| Crystal | Space group | Theory | Result |
|---|---|---|---|
| NiBa₂Te₂F₂ | P4̄m2, #115 | r²SCAN | maximum local spin magnetic moment μ_spin within a sphere 0.56 μ_B |
| CrCu₃Te₂S₂ | Cmm2, #35 | r²SCAN | maximum local spin magnetic moment μ_spin within a sphere 1.91 μ_B |
| PdNiTeO₆ | P4₂nm, #102 | r2SCAN+U | maximum local spin magnetic moment μ_spin within a sphere 1.65 μ_B; stabilization energy of the best altermagnetic state over the best competing magnetic state -1.6 meV per magnetic atom |
| AlNiZnO₄ | C2/c, #15 | r2SCAN+U | maximum local spin magnetic moment μ_spin within a sphere 1.00 μ_B; average spin splitting in the highest 1 eV of occupied states 0.070 eV; avg. spin splitting (CBM to CBM + 1 eV) 0.078 eV; stabilization energy of the best altermagnetic state over the best competing magnetic state 1.5 meV per magnetic atom |
| Mn₂Tl₂Cl₇ | C2/m, #12 | r2SCAN+U+rVV10 | maximum local spin magnetic moment μ_spin within a sphere 4.09 μ_B |
| Al₂Fe₃V | Cmmm, #65 | r²SCAN | maximum local spin magnetic moment μ_spin within a sphere 1.73 μ_B |
| C₃H₉Cl₃MnN₂O₂ | Pca2₁, #29 | r2SCAN+U+rVV10 | maximum local spin magnetic moment μ_spin within a sphere 4.27 μ_B; average spin splitting in the highest 1 eV of occupied states 0.002 eV; avg. spin splitting (CBM to CBM + 1 eV) 0.004 eV; stabilization energy of the best altermagnetic state over the best competing magnetic state 0.0 meV per magnetic atom |
| CaFeIrP2 | I-4m2 | r²SCAN | maximum local spin magnetic moment μ_spin within a sphere 2.12 μ_B |
| V₂ULi₂S₆ | C2/m, #12 | r²SCAN | maximum local spin magnetic moment μ_spin within a sphere 1.91 μ_B |
| SnPaBr₆ | C2/m, #12 | r2SCAN+rVV10 | maximum local spin magnetic moment μ_spin within a sphere 0.97 μ_B |
| Zr2Ti2In3 | Cmmm | r²SCAN | maximum local spin magnetic moment μ_spin within a sphere 1.12 μ_B |
| Mo₃SeCl₇ | P3m1, #156 | r2SCAN+U+rVV10 | maximum local spin magnetic moment μ_spin within a sphere 2.21 μ_B |
| NpScRb₂Te₄ | P2/m, #10 | r2SCAN+rVV10 | maximum local spin magnetic moment μ_spin within a sphere 3.82 μ_B |
| BaCrAsO6 | P312 | r2SCAN+U | maximum local spin magnetic moment μ_spin within a sphere 1.01 μ_B |
| FeClF | P4₂/mmc, #131 | r2SCAN+U | maximum local spin magnetic moment μ_spin within a sphere 3.34 μ_B; stabilization energy of the best altermagnetic state over the best competing magnetic state -19 meV per magnetic atom |
| PuLi₂Rb₂Se₄ | C2/m, #12 | r2SCAN+rVV10 | maximum local spin magnetic moment μ_spin within a sphere 4.22 μ_B |
| AgCrP2O7 | P21/c | r2SCAN+U | maximum local spin magnetic moment μ_spin within a sphere 2.42 μ_B; average spin splitting in the highest 1 eV of occupied states 0.009 eV; avg. spin splitting (CBM to CBM + 1 eV) 0.014 eV; stabilization energy of the best altermagnetic state over the best competing magnetic state 0.0 meV per magnetic atom |
| MnGeO | Pmn21 | r²SCAN | maximum local spin magnetic moment μ_spin within a sphere 3.60 μ_B; stabilization energy of the best altermagnetic state over the best competing magnetic state -50 meV per magnetic atom |
| La2ZnCrO6 | P-1 | r2SCAN+U | maximum local spin magnetic moment μ_spin within a sphere 1.67 μ_B |
| Ga₃VTi₂ | Immm, #71 | r²SCAN | maximum local spin magnetic moment μ_spin within a sphere 0.99 μ_B |
| K2PuBr6 | C2/m | r2SCAN+U | maximum local spin magnetic moment μ_spin within a sphere 4.03 μ_B |
| YLa₂Ca₂ | P3̄m1, #164 | r²SCAN | maximum local spin magnetic moment μ_spin within a sphere 0.10 μ_B |
| YCrAl11 | C2/m | r²SCAN | maximum local spin magnetic moment μ_spin within a sphere 2.12 μ_B |
| gadolinium pyrogermanate | C2/m, #12 | r²SCAN | maximum local spin magnetic moment μ_spin within a sphere 6.86 μ_B |